Computed values

According to r2SCAN+rVV10, the Pbam PbZrO3(001)/P4mm BaTiO3(100) interface has a work of separation of 2.49 J/m², a shortest distance across of 1.97 Å and an interface dipole of -0.673 eV.
At the r2SCAN+rVV10 level, the Fm-3m Ag(110)/P-3m1 SrZn2P2(0001) interface, coincidence cell 3 (remark: this method failed a lab check: work of separation) shows a work of separation of 1.24 J/m².
At the r2SCAN+rVV10 level, the Fm-3m Al(111)/P6/mmm YB2(10-11) interface shows a work of separation of 2.34 J/m², a shortest distance across of 2.14 Å and a contact potential of 0.722 eV.
At the r2SCAN+rVV10 level, the P6_3/mmc Ta4AlC3(0001)/P6_3/mmc PtSn(10-10) interface shows a work of separation of 2.97 J/m², a shortest distance across of 2.67 Å and a contact potential of 0.379 eV.
According to r2SCAN+rVV10, P63/mmc Na3As(0001) on F-43m CdS(111)A has a work of separation of 1.07 J/m², a shortest distance across of 2.67 Å and an interface dipole of -2.01 eV.
At the r2SCAN+rVV10 level, the I4_1/amd Sn(100)/P2_1/c MoO2(010) interface, coincidence cell 3 shows a work of separation of 0.826 J/m², a shortest distance across of 2.16 Å and a contact potential of -1.95 eV.
According to r2SCAN+rVV10, the C2/c CaGa4O7(20-1)/P6_3/mmc WSe2(0001) interface has a work of separation of 0.387 J/m², a shortest distance across of 2.93 Å and an interface dipole of 0.402 eV.
At the r2SCAN+rVV10 level, Pm-3m MgPd(110) on Pm-3m ErMg(110) shows a work of separation of 2.39 J/m², a shortest distance across of 2.74 Å and a contact potential of 0.458 eV.
At the r2SCAN+rVV10 level, the P4/nmm LaOF(100)/Cc Cu2GeSe3(010) interface shows a work of separation of 1.25 J/m², a shortest distance across of 1.82 Å and an interface dipole of -3.00 eV.
According to r2SCAN+rVV10, the Pnma NiSi(001)/Pnma SrIn2O4(101) interface, coincidence cell 4 (remark: this method failed a lab check: work of separation) has a work of separation of 2.30 J/m².
At the r2SCAN+rVV10 level, the C2/m As2Te3(001)/I4/mcm SrS2(100) interface shows a work of separation of 0.435 J/m², a shortest distance across of 2.57 Å and an interface dipole of 0.404 eV.
At the r2SCAN+rVV10 level, the P6_3/mmc Ti2GaN(0001)/Fm-3m Cu(110) interface, coincidence cell 4 shows a work of separation of 4.25 J/m², a shortest distance across of 2.48 Å and a contact potential of 0.382 eV.